DFT results

SiBr2Cl (space group C2/m), at p = 0.5 GPa / HSE06+D3 / volume 32 Å3/atom